Simulation summary

formula, symmetry, system, method, remark, result
CeSeH, "P63/mmc, No. 194", -, PBEsol+SOC, -, maximum spin magnetic moment on a single atom 0.833 μB; max. abs. orbital moment on a single atom 0.784 μB
K2FeO6I, "Fm-3m, No. 225", -, r2SCAN+rVV10, not the ground state, maximum spin magnetic moment on a single atom 4.040 μB
CuTa2O6 (copper tantalum oxide), "Imm2, No. 44", -, HSE06, -, maximum spin magnetic moment on a single atom 0.754 μB
Mg2CuAs2O8, P-1, "(001) surface, 6.2 Å film", PBEsol, -, maximum spin magnetic moment on a single atom 0.610 μB
Co-Au-Ni compound CoAu3Ni3, "Imm2, No. 44", -, HSE06, -, maximum spin magnetic moment on a single atom 2.272 μB
BaTiO3 (barium titanium oxide), "Amm2, No. 38", "Cd at the Ti position, 25% Cd", LDA, -, maximum spin magnetic moment on a single atom 0.006 μB
CsYMnBr6 (cesium yttrium manganese bromide), "P312, No. 149", "(11-20) facet, 10.5 Å film", LDA, -, maximum spin magnetic moment on a single atom 4.320 μB
SrMn2F6, C2/m, "(010) surface, 8.1 Å film", HSEsol, not the ground state, maximum spin magnetic moment on a single atom 4.430 μB
FeZnSn2O6, R3, -, HSE06, -, maximum spin magnetic moment on a single atom 3.682 μB
cubic La2O3, "Ia-3, No. 206", "W at the La position (site 1 of 2), 1 in 16", mBEEF, "doubtful: differences from other cells or methods may come from unequal k-meshes, smearings or other settings", maximum spin magnetic moment on a single atom 2.177 μB
CsMnInCl6 (cesium manganese indium chloride), "P312, No. 149", "(11-20) facet, 6.5 Å film", r²SCAN, -, maximum spin magnetic moment on a single atom 4.398 μB
Zr2CoS4 (zirconium cobalt sulfide), "Cm, No. 8", "(010) facet, 5.4 Å film", r²SCAN, -, maximum spin magnetic moment on a single atom 1.947 μB
K2MnSe2 (potassium manganese selenide), "Ibam, No. 72", -, r2SCAN+rVV10, not the ground state, maximum spin magnetic moment on a single atom 4.415 μB
Ba3IrO6 (barium iridium oxide), "C2/m, No. 12", "(010) facet, 6.0 Å film", PBEsol, not the ground state, maximum spin magnetic moment on a single atom 1.145 μB
CaV2O5 (calcium vanadium oxide), "Cmcm, No. 63", -, Hartree-Fock, -, maximum spin magnetic moment on a single atom 0.861 μB
CaMnF6, C2/m, -, TM, -, maximum spin magnetic moment on a single atom 2.667 μB
perovskite CaFeO3 (100), "Pnma, No. 62", 5.3 Å film, r2SCAN+SOC, -, maximum spin magnetic moment on a single atom 3.197 μB; max. abs. orbital moment on a single atom 0.011 μB
V2Si2O7, "Fd-3m, No. 227", -, r2SCAN+D3(BJ)-ATM, -, maximum spin magnetic moment on a single atom 1.568 μB
CaWO4 (calcium tungsten oxide), "C2/c, No. 15", "Lu at the Ca position, 1 in 4", HISS, "doubtful: differences from other cells or methods may come from unequal k-meshes, smearings or other settings", maximum spin magnetic moment on a single atom 0.477 μB
Ba-Mn-Ga compound BaMnGa3, "P4/mmm, No. 123", -, PBE0, -, maximum spin magnetic moment on a single atom 3.252 μB
LiSr2RuO6, I4/m, "(100) surface, 10.9 Å film", HSE06, -, maximum spin magnetic moment on a single atom 1.171 μB
Li6Ta6O17N, "P1, No. 1", -, AM05, -, maximum spin magnetic moment on a single atom 0.495 μB
CrAlF6 (chromium aluminum fluoride), "R-3, No. 148", "(11-20) facet, 9.9 Å film", r2SCAN+rVV10, -, maximum spin magnetic moment on a single atom 2.541 μB
Tl2MnCl2Br4, "I4/mmm, No. 139", -, PBEsol+SOC, -, maximum spin magnetic moment on a single atom 2.925 μB; max. abs. orbital moment on a single atom 0.062 μB